Simulation summary

CoAu6 in R-3m | EAM (force field) | minimum optical phonon frequency ω<sub>min</sub> at the Γ point (imaginary modes negative): 23.30 cm^-1
Pd-Al compound Pd<sub>7</sub>Al<sub>3</sub> in C2/m | DFT-PBEsol | minimum optical phonon frequency ω<sub>min</sub> at the Γ point (imaginary modes negative): 87.25 cm^-1
Hf-Rh-In compound HfRhIn<sub>5</sub> in P4/mmm | PET-OMat-S (machine-learned potential) | minimum optical phonon frequency ω<sub>min</sub> at the Γ point (imaginary modes negative): 67.90 cm^-1
Mo3P2 in P4/mbm | PET-OMat-S (machine-learned potential) | minimum optical phonon frequency ω<sub>min</sub> at the Γ point (imaginary modes negative): -83.33 cm^-1
palladium platinum silicide Pd<sub>2</sub>Pt<sub>2</sub>Si in Cmmm | PET-OMat-S (machine-learned potential) | minimum optical phonon frequency ω<sub>min</sub> at the Γ point (imaginary modes negative): 56.98 cm^-1
Al4SiO4 in Cmc21 | SevenNet-l3i5 (machine-learned potential) | minimum optical phonon frequency ω<sub>min</sub> at the Γ point (imaginary modes negative): 89.06 cm^-1
Ta-Ir compound TaIr<sub>5</sub> in C2/m | DFT (LDA) | minimum optical phonon frequency ω<sub>min</sub> at the Γ point (imaginary modes negative): 122.9 cm^-1
wurtzite ZnS, under biaxial strain of +3% in the (11-20) plane | DFT (r2SCAN) | minimum optical phonon frequency ω<sub>min</sub> at the Γ point (imaginary modes negative): 74.38 cm^-1
ZnPb<sub>4</sub>S<sub>2</sub>Se<sub>3</sub> in I-4m2 | SevenNet-l3i5 (machine-learned potential) | minimum optical phonon frequency ω<sub>min</sub> at the Γ point (imaginary modes negative): -30.88 cm^-1
MgBeCd2Te4 in P3m1 | PET-MAD-S 1.6 (machine-learned potential) | minimum optical phonon frequency ω<sub>min</sub> at the Γ point (imaginary modes negative): 24.60 cm^-1
Ti2Fe3Co2 in Cm | MACE-MPA-0 (machine-learned potential) | minimum optical phonon frequency ω<sub>min</sub> at the Γ point (imaginary modes negative): 90.41 cm^-1
rubidium tin antimonide Rb<sub>2</sub>SnSb<sub>2</sub> in Ibam | DFT-PBEsol | minimum optical phonon frequency ω<sub>min</sub> at the Γ point (imaginary modes negative): 35.76 cm^-1